Computed values

compound	space group	method	remark	ΔE_mix vs. R-3m Lu2CCl2 and R-3m Sc2CCl2 [meV/atom]
C1 Cl2 Lu1 Sc1	P2/m, #10	DFT-LDA	doubtful: it includes the strain energy of another functional's geometry	8.440
LuSc3C2Cl4	Pm	LAK	doubtful: it includes the strain energy of another functional's geometry	6.064
C2 Cl4 Lu3 Sc1	Pm, #6	LAK	doubtful: it includes the strain energy of another functional's geometry	5.100